Simulation summary

Within LAK on r2SCAN geometries, an In atom (neighbours O at 2.10, 2.17, 2.19, 2.25, 2.31 and 2.32 Å; nearest metal Ga at 3.24 Å; 5.18 Å from the defect) at an O vacancy holding one H (charge 0; as H on metal; the missing O was bonded to 1 In, 1 Ga and 1 Zn; nearest metals Ga at 1.7 Å, Zn at 1.9 Å, In at 2.5 Å, In at 3.7 Å and In at 3.9 Å) in In-Ga-Zn oxide (amorphous, 2:1:1 metal atomic ratio) (remark: a learned potential made the glass; it may ionize in a larger cell; this form is never the stable one in HSE06) is found to have a net s spin on the atom (in its PAW sphere) of 0.006 electrons, a net p spin on the atom (in its PAW sphere) of 0.003 electrons and a net d spin on the atom (in its PAW sphere) of 0.001 electrons.

Within a collision-limit estimate on ωB97M-V//PBE0-D3(BJ), the gas-phase reaction LaCp2(NCO) → LaCp2 + NCO (remark: not checked against measurements) is found to have a log10 of an upper bound on the high-pressure rate constant in s⁻¹ (200 °C) of -39.0, a log10 of an upper bound on the high-pressure rate constant in s⁻¹ (300 °C) of -28.9 and a log10 of an upper bound on the high-pressure rate constant in s⁻¹ (400 °C) of -21.9.

A Zn atom (bonded to 4 O; 3.86 Å from the defect) at interstitial H (charge -1; as H on metal; nearest metals Ga at 1.5 Å, Ga at 3.3 Å, Zn at 3.3 Å, Ga at 3.3 Å and Ga at 3.4 Å) in non-crystalline Ga-Zn oxide of metal composition Ga:Zn = 2:1 was studied in LAK on r2SCAN geometries (remark: such values missed their lab check; a learned potential made the glass; usually not the lowest form at this charge; includes a lasting rearrangement of the glass), where its quadrupole coupling C_Q of ⁶⁷Zn equals -9.2 MHz.

the reaction CHCHCHCHCHCH* → 2 CHCHCH* on Ir(100) was studied in rev-vdW-DF2, where its C-C distance in the transition state (breaking bond) equals 1.84 Å, its magnitude of the transition state's imaginary frequency (rigid slab) equals 521 cm-1, its net Bader charge on the adsorbate in the transition state equals -0.56 e and its zero-point correction to the forward barrier equals -0.09 eV.

Within ωB97X-D3(BJ), gaseous CoFCl(tmeda)⁻ (triplet, in loosely held pieces, anion of: chlorofluoro(tetramethylethylenediamine)cobalt) is found to have a zero-point energy of 6.187 eV.

An oxygen interstitial (Oᵢ) in ordered Ga₀.₂₅Al₀.₇₅P [P-43m] (ordered alloy, under the most favorable growth conditions for the defect, Δμ_O = -4.52 eV relative to the elemental phase) was studied in r2SCAN with HSE06 band edges (remark: a lower state may be missing; not checked against measurements), where its formation energy with Fermi level at valence band top (charge 0) equals 2.77 eV, its formation energy with Fermi level at valence band top (charge -2) equals 6.04 eV and its formation energy with Fermi level in mid gap equals 2.77 eV.

Within PBEsol, the band of the As-H stretch of AsH2 bonded to Ge (2 modes per cell) at the reacting site after the step AsH3(g) → AsH2* + H* (at the two atoms of one dimer (bare Ge and bare Ge)) on clean Si(001)-2×1, with its top two layers of Ge (2.4 nm² cell) (remark: the product may have lower forms) is found to have a harmonic wavenumber (intensity-weighted mean) of 2050 cm-1.

A substitutional bismuth impurity at the sulfur site (Bi_S) in ordered ZnSe₀.₂₅S₀.₇₅ [P-43m] (alloy with an ordered atomic arrangement) was studied in r2SCAN (remark: this charge state isn't settled), where its Bader charge of the Bi atom (defect charge +5) equals 1.26 e, its Bader charge of the Bi atom (defect charge +2) equals 0.16 e, its Bader charge of the Bi atom (defect charge +1) equals -0.10 e, its Bader charge of the Bi atom (defect charge 0) equals -0.35 e and its Bader charge of the Bi atom (defect charge -1) equals -0.58 e.

A substitutional molybdenum impurity at the aluminum site (Mo_Al) in alpha-Al₂O₃ (Q = -1, S = 1, ~C3) was studied in HSE06, where its net spin on all the Al atoms equals 0.04 electrons, its net spin on all the Mo atoms equals 1.59 electrons and its net spin on all the O atoms equals 0.36 electrons.

Within r2SCAN+rVV10, the reaction Sn-O-H* + Sn(NMe2)4 → Sn-O-Sn(NMe2)3* + HNMe2 (next cycle's ligand exchange; following O-H* + SnCl4 → O-SnCl3* + HCl and then O-SnCl3* + H2O → O-SnCl2(OH)* + HCl and then O-SnCl2(OH)* + H2O → O-SnCl(OH)2* + HCl and then O-SnCl(OH)2* + H2O → O-Sn(OH)3* + HCl; the grafted Sn is bonded to one O and one OH of the surface) on OH-terminated α-cristobalite SiO₂(101) with 4.9 OH nm⁻² as single silanols (simulation box cross-sectional area: 1.63 nm2) (remark: the starting surface has a lower form) is found to have a H-N distance at the transition state (a bond that the reaction forms) of 1.42 Å, a Sn-O distance at the transition state (a bond that the reaction forms) of 2.40 Å, a O-H distance at the transition state (a bond that the reaction breaks) of 1.13 Å, a Sn-N distance at the transition state (a bond that the reaction breaks) of 2.15 Å and a lower bound on the transition state's imaginary frequency of 600 cm-1.

Within PBEsol, Ag [Fm-3m] (pure shear stress on the (110) plane in the [001] direction) (remark: past the first instability in r2SCAN) is found to have a true shear stress (at 17.5% shear strain) of 7.50 GPa, a true shear stress (at 21% shear strain) of 8.27 GPa, a true shear stress (at 24.5% shear strain) of 8.37 GPa, a true shear stress (at 26.2% shear strain) of 8.27 GPa and a true shear stress (at 28% shear strain) of 8.02 GPa.

Within ωB97M-V/SMD//B3LYP-D4, the aqueous cleavage of the Ti-N bond of TiF3-NHTi(OH)3 (a cluster model of the oxidised surface of a nitride of Ti) by H3PO4 (3 further explicit waters, etchant at 1 mol/L, a path on which the metal first binds the new group) (remark: this method missed its lab check; no saddle was found, so a constrained structure stands in for it; includes the metal's uptake of water; the metal may hold too few waters; forms with a further bridge, which can be much lower, were left out) is found to have a Gibbs energy of the second transition state relative to the separated reactants (Ti-N breaks, 25 °C) of -76.2 kJ/mol.

the aqueous cleavage of the Si-O bond of SiH2(SiH3)-OH (a cluster model of silicon) by F⁻ (3 additional explicit water molecules, 1 M etchant, associative mechanism) was studied in ωB97M-V/SMD//B3LYP-D4 (remark: this method missed its lab check), where its electronic energy of the first transition state relative to the separated reactants (Si-F forms) equals -22.6 kJ/mol and its electronic energy of the product complex relative to the separated reactants equals 33.3 kJ/mol.

The removal of one surface atom as GeI2(g) on Ge(100)-p(2×2) + 12.5 I/nm², adsorbed on the bare buckled-dimer surface (periodic surface cell, 1.28 nm² in area) was studied in rev-vdW-DF2//r2SCAN+rVV10 (remark: not checked against measurements; a lower structure may exist; a rebuilt layer, which a real surface needn't reach; an upper bound), where its removal energy (at the easiest site found, with any ligands taken from the surface) equals 1.07 eV.

Within ωB97M-V/SMD//B3LYP-D4, the aqueous HF + H₃O⁺ etch step on an oxidized Zr nitride surface (cluster ZrF₃-NH₂, Zr-N bond broken) (via initial addition of the incoming ligand to the metal, 1 M etchant as a preformed complex, 3 added explicit waters) (remark: this method missed its lab check; the metal has fewer neighbors than in many solids, so may react far more easily than its film; the metal may hold too few waters; ωB97M-V's barriers on metals are below measured ones) is found to have a Gibbs energy barrier at 25 °C (largest rise from the reactants or any minimum reached first) of 51.8 kJ/mol and a log10 of the Eyring rate per bond in s⁻¹ (25 °C, 1 mol/L of preassociated etchant) of 3.7.

Within BEEF-vdW + harmonic transition-state theory on rescaled rev-vdW-DF2 geometries and vibrations, diffusion of subsurface C toward the Ni/Si-terminated NiSi(010) surface (a, b, c labelled so that b < a < c, 1.7 C atoms per square nanometre, from the lowest-energy site no deeper than 2.15 Å to the lowest-energy site on the surface) (remark: not checked against measurements; a host atom moved far off its site; the saddle leads to a state with a displaced host atom) is found to have a log10 of the rate constant in s⁻¹ (200 °C) of 5.5, a log10 of the rate constant in s⁻¹ (300 °C) of 6.8 and a log10 of the rate constant in s⁻¹ (400 °C) of 7.7.